Computed values

compound, system, method, remark, result
an adlayer of IrCp on Si-terminated IrSi(011) (axes b < a < c), 1.57 nm² cell, RPBE//rev-vdW-DF2, "not checked against measurements; a forced packing, past saturation", "mean formation energy per adsorbate (5.1 per nm², against Ir(s), CH4(g) and H2(g)) 7.67 eV"
adlayer of Cp on Ru(10-15), 1.69 nm² cell, r2SCAN+rVV10//rev-vdW-DF2, "not checked against measurements; a forced packing, past saturation", "mean formation energy per adsorbate (4.7 per nm², against CH4(g) and H2(g)) 5.38 eV"
Mo/N-terminated (001) surface of β-phase Mo2N with a layer of adsorbed H atoms, 1.08 nm² cell, RPBE//rev-vdW-DF2, not checked against measurements, "mean formation energy per adsorbate (0.9 per nm², against H2(g)) -0.29 eV; mean formation energy per adsorbate (3.7 per nm², against H2(g)) -0.26 eV; mean formation energy per adsorbate (5.6 per nm², against H2(g)) -0.23 eV; mean formation energy per adsorbate (7.4 per nm², against H2(g)) -0.23 eV; mean formation energy per adsorbate (11.1 per nm², against H2(g)) -0.19 eV; mean formation energy per adsorbate (13.0 per nm², against H2(g)) -0.14 eV"
"atomic zirconium overlayer on ZrSi2(021) (Si termination, c < a < b)", 0.92 nm² cell, optB88-vdW//rev-vdW-DF2, not checked against measurements; lies above a mixture of thinner and denser layers in rev-vdW-DF2, "mean formation energy per adsorbate (3.3 per nm², against Zr(s)) -0.10 eV; mean formation energy per adsorbate (5.5 per nm², against Zr(s)) -0.04 eV; mean formation energy per adsorbate (6.6 per nm², against Zr(s)) -0.07 eV; mean formation energy per adsorbate (8.7 per nm², against Zr(s)) -0.15 eV; mean formation energy per adsorbate (10.9 per nm², against Zr(s)) -0.10 eV"